α-quartz GeO2 [P3121], (0001) surface, 13.4 Å film by r²SCAN => ionization energy 8.82 eV